Computed values

[r2SCAN+rVV10] YSb2O4I [P4/mmm]: ΔE_f = -2.12 eV/atom
[HSE06] trigonal CdGeTeO₆ [P312]: ΔE_f = -1.30 eV/atom
[r2SCAN+rVV10] tetragonal BaSnTeS [P4/nmm]: ΔE_f = -1.31 eV/atom
[HSE06] SrPb2F6 [Immm]: ΔE_f = -2.96 eV/atom